DFT results

PET-OMAD-S+D3(BJ) (machine-learned potential) run on MoO8TeZr [#156] finished: V/N = 17 Å³ per atom